{"formula": "(100) AlZn2NO2 surface", "sg": "Cmc21", "case": "film thickness 4.7 Å", "xc": "N12-SX", "electron affinity (EA) [eV]": 2.51}
{"formula": "AuGaTe3 (gold gallium telluride)", "sg": "P-1", "case": "(010) face, film thickness 6.4 Å", "xc": "HSE", "calculated VBM–CBM gap [eV]": 0.71}
{"formula": "CdCl2-type NiO2", "xc": "DFT-LDA", "harmonic mean of the directional hole effective masses [m_0]": 3.667}
{"formula": "InCdTiCl6 (indium cadmium titanium chloride)", "sg": "P312", "xc": "r²SCAN", "harmonic mean of the directional hole effective masses [m_0]": 4.178, "maximum atom-resolved spin moment [Bohr magnetons]": 0.880}
{"formula": "TiBr2I", "sg": "Ama2", "xc": "DFT-LDA", "remark": "doubtful: it includes the strain energy of another functional's geometry", "enthalpy of formation [eV atom⁻¹]": -1.45}
{"formula": "Ba2Sr2SnS5 (barium strontium tin sulfide)", "sg": "Cm", "xc": "HSE", "remark": "doubtful", "spectral reflectance at 589 nm [%]": 26.29, "Im(ñ) at 589 nm": 0.065}
{"formula": "Y3PSb2", "sg": "I4/mmm", "case": "(100) surface, 4.2 Å film", "xc": "WC", "ionization energy [eV]": 3.94}
{"formula": "IrIn2", "sg": "Fm-3m", "case": "(110) surface, 4.5 Å film", "xc": "HSE", "N(E) within ~0.2 eV of EF [states/eV per atom]": 0.489}
{"formula": "Nd-Fe-Al compound NdFe4Al8", "sg": "I4/mmm", "case": "neutral Fe antisite on the Al site (14-fold site), 26-atom host supercell, chemical potentials taken from the elemental phases", "xc": "rMS-RPBEl", "remark": "doubtful: it includes the strain energy of another functional's geometry", "formation enthalpy [eV]": 0.72}
{"formula": "HP-Bi2O3", "sg": "P31c", "xc": "vdW-DF2", "calculated largest Eg near the Fermi energy [eV]": 1.812, "calculated energy separation between the highest filled and lowest empty states [eV]": 1.812, "measured": "Bi2O3 (phase not stated): band gap 2.8 eV (n-type electrode)"}
{"formula": "Co-Pt-Ni compound CoPt3Ni2", "sg": "Cmmm", "case": "(010) face, film thickness 11.4 Å", "xc": "GAM", "net magnetization [μB per atom]": 0.82}
{"formula": "Sc-Hf-Ga compound ScHf2Ga9", "sg": "P4/mmm", "xc": "HSE", "N(E) within ~0.4 eV of EF [states/eV per atom]": 0.288}
{"formula": "Hf2VN3 (hafnium vanadium nitride)", "sg": "P-3m1", "xc": "r²SCAN+SOC", "remark": "doubtful", "N(E) within ~0.4 eV of EF [states/eV per atom]": 0.523}
{"formula": "AsP3", "sg": "R3", "case": "neutral P-site vacancy, 36 atoms/cell", "xc": "GGA-PBEsol", "remark": "doubtful: the moment doesn't fit the electron count, so bands are partly filled on this k-mesh", "net spin magnetization integrated over the cell [Bohr magnetons]": 0.666, "maximum atom-resolved spin moment [Bohr magnetons]": 0.120}
{"formula": "Nb-Pd compound NbPd4", "sg": "I4/m", "xc": "r²SCAN", "cell parameter a [Å]": 6.296, "c [Å]": 3.847}
{"formula": "(10-10) MgCN2 surface", "sg": "R-3m", "case": "film thickness 5.6 Å", "xc": "r²SCAN+rVV10", "remark": "doubtful: the cells may differ in a second way, such as a distortion that only some of them made, so their differences needn't come from the stated change", "E_surf [J/m^2]": 1.35}